Computed values

According to DFT-r2SCAN, the hafnium zirconium niobium sulfide HfZrNb$_{2}$S$_{8}$ (No. 12) has a mean distance between the niobium site and the 6 closest atoms of 2.486 Å. According to AM05, Al$_{3}$Zn intermetallic (No. 221) has a volume per atom of 15.4 Å^3/atom.